DFT results

DFT-LDA predicts that Au2HfCl2Br4 in C2/m (remark: doubtful: it includes the strain energy of another functional's geometry) has an E$_{form}$ of -0.97 eV per atom.
HSE06+D3(BJ) predicts that Sb2Sc2SeS3Te2 in Cm has an E$_{form}$ of -1.11 eV per atom.
hybrid DFT (HSE06) predicts that Hg$_{3}$Ni$_{2}$Zr in P6/mmm has an E$_{form}$ of 0.21 eV per atom.
DFT (PBEsol) predicts that Bi$_{2}$Zn$_{4}$IBr in I$\bar{4}$ has an E$_{form}$ of -0.13 eV per atom.
AM05 gives AlPd2Ga in Cmcm an E$_{form}$ of -0.75 eV per atom.
N12 gives SnZnSbP in Cc an E$_{form}$ of -0.08 eV per atom.
PET-OMat-S (machine-learned potential) gives MnScGe in P$\bar{6}$2m an E$_{form}$ of -0.58 eV per atom.
DFT (PBEsol) gives Ti$_{2}$Si in Immm an E$_{form}$ of -0.57 eV per atom.
SevenNet-0 (machine-learned potential) predicts that AuKICl in R3m has an E$_{form}$ of -1.06 eV per atom.
DFT-LDA gives GaAl3P3As in Pmm2 an E$_{form}$ of -0.51 eV per atom.
DFT-LDA gives NiPtSi in P4$_{2}$/mmc an E$_{form}$ of -0.58 eV per atom.
PET-OMat-S (machine-learned potential) predicts that Hg2Zn2S3Se in P3m1 has an E$_{form}$ of -0.43 eV per atom.